| Compound | System | Method | Remark | Result |
|---|---|---|---|---|
| gas-phase ligand exchange between WH3F3 and SiH4 to form WH4F2 and SiH3F | - | transition-state theory with Eckart tunneling on PW6B95-D3(BJ)//ωB97X-D3(BJ) | not checked against measurements | log10 of the rate constant in cm³ molecule⁻¹ s⁻¹ (100 °C, high-pressure limit) -19.1; log10 of the rate constant in cm³ molecule⁻¹ s⁻¹ (200 °C, high-pressure limit) -18.0; log10 of the rate constant in cm³ molecule⁻¹ s⁻¹ (300 °C, high-pressure limit) -17.2; log10 of the rate constant in cm³ molecule⁻¹ s⁻¹ (400 °C, high-pressure limit) -16.6 |
| abstraction by NH2 in the gas phase, Al(CH3CH(CH3)O)(CH3)2 + NH2 → Al(CH3CH(CH2)O)(CH3)2 + NH3 | - | transition-state theory with Eckart tunneling on PBE0-D3(BJ)//ωB97X-D3(BJ) | overstated, as the saddle lies below the reactants | log10 of the rate constant in cm³ molecule⁻¹ s⁻¹ (100 °C, high-pressure limit) -9.2; log10 of the rate constant in cm³ molecule⁻¹ s⁻¹ (200 °C, high-pressure limit) -9.2; log10 of the rate constant in cm³ molecule⁻¹ s⁻¹ (300 °C, high-pressure limit) -9.4; log10 of the rate constant in cm³ molecule⁻¹ s⁻¹ (400 °C, high-pressure limit) -9.8 |
| gas-phase abstraction Cu(P(CH3)3)(acac) + OH → Cu(CH3C(O)CHC(CH2)O)(P(CH3)3) + H2O | acac: acetylacetonate | transition-state theory with Eckart tunneling on r²SCAN-D4//ωB97X-D3(BJ) | not checked against measurements | log10 of the rate constant in cm³ molecule⁻¹ s⁻¹ (100 °C, high-pressure limit) -9.3; log10 of the rate constant in cm³ molecule⁻¹ s⁻¹ (200 °C, high-pressure limit) -9.7; log10 of the rate constant in cm³ molecule⁻¹ s⁻¹ (300 °C, high-pressure limit) -10.1; log10 of the rate constant in cm³ molecule⁻¹ s⁻¹ (400 °C, high-pressure limit) -10.5 |
| gas-phase protolysis Si(CH3)(N(CH3)2)(OCH3)2 + CH3OH → Si(N(CH3)2)(OCH3)3 + CH4 | - | transition-state theory with Eckart tunneling on PBE0-D3(BJ)//ωB97X-D3(BJ) | the same calculation in ωB97M-V missed its lab check on rates | log10 of the rate constant in cm³ molecule⁻¹ s⁻¹ (100 °C, high-pressure limit) -38.2; log10 of the rate constant in cm³ molecule⁻¹ s⁻¹ (200 °C, high-pressure limit) -33.6; log10 of the rate constant in cm³ molecule⁻¹ s⁻¹ (300 °C, high-pressure limit) -30.5; log10 of the rate constant in cm³ molecule⁻¹ s⁻¹ (400 °C, high-pressure limit) -28.3 |
| the gas-phase protolysis YCp3 + HI → YCp2I + CpH | - | transition-state theory with Eckart tunneling on r²SCAN-D4//ωB97X-D3(BJ) | the same calculation in ωB97M-V missed its lab check on rates | log10 of the rate constant in cm³ molecule⁻¹ s⁻¹ (100 °C, high-pressure limit) -11.4; log10 of the rate constant in cm³ molecule⁻¹ s⁻¹ (200 °C, high-pressure limit) -11.8; log10 of the rate constant in cm³ molecule⁻¹ s⁻¹ (300 °C, high-pressure limit) -12.0; log10 of the rate constant in cm³ molecule⁻¹ s⁻¹ (400 °C, high-pressure limit) -12.1 |
| gas-phase protolysis Ti(CH3CH(CH3)O)4 + HCl → Ti(CH3CH(CH3)O)3Cl + CH3CH(CH3)OH | - | transition-state theory with Eckart tunneling on ωB97M-V//ωB97X-D3(BJ) | this method missed its lab check on rates; overstated, as the saddle lies below the reactants | log10 of the rate constant in cm³ molecule⁻¹ s⁻¹ (100 °C, high-pressure limit) -10.3; log10 of the rate constant in cm³ molecule⁻¹ s⁻¹ (200 °C, high-pressure limit) -11.0; log10 of the rate constant in cm³ molecule⁻¹ s⁻¹ (300 °C, high-pressure limit) -11.5; log10 of the rate constant in cm³ molecule⁻¹ s⁻¹ (400 °C, high-pressure limit) -11.8 |
| oxidative addition reaction IrCl3 + Si2H6 → Ir(SiH3)2Cl3 in the gas phase | - | transition-state theory with Eckart tunneling on PBE0-D3(BJ)//ωB97X-D3(BJ) | the same calculation in ωB97M-V missed its lab check on rates; in ωB97M-V at 300 °C it's limited by collisions, so only an upper bound; needs a change of spin, so may be far slower; overstated, as the saddle lies below the reactants; may be far slower at low pressure; strong spin-orbit coupling is left out | log10 of the rate constant in cm³ molecule⁻¹ s⁻¹ (100 °C, triplet path, high-pressure limit) -9.5; log10 of the rate constant in cm³ molecule⁻¹ s⁻¹ (200 °C, triplet path, high-pressure limit) -9.5; log10 of the rate constant in cm³ molecule⁻¹ s⁻¹ (300 °C, triplet path, high-pressure limit) -9.4; log10 of the rate constant in cm³ molecule⁻¹ s⁻¹ (400 °C, triplet path, high-pressure limit) -9.4 |
| gas-phase ligand exchange between WH(O)2Cl and AlH3 to form WH2(O)2 and AlH2Cl | - | transition-state theory with Eckart tunneling on PW6B95-D3(BJ)//ωB97X-D3(BJ) | not checked against measurements; in ωB97M-V at 300 °C it's limited by collisions, so only an upper bound; overstated, as the saddle lies below the reactants; the pair may be trapped as a complex | log10 of the rate constant in cm³ molecule⁻¹ s⁻¹ (100 °C, high-pressure limit) -9.4; log10 of the rate constant in cm³ molecule⁻¹ s⁻¹ (200 °C, high-pressure limit) -9.3; log10 of the rate constant in cm³ molecule⁻¹ s⁻¹ (300 °C, high-pressure limit) -9.3; log10 of the rate constant in cm³ molecule⁻¹ s⁻¹ (400 °C, high-pressure limit) -9.3 |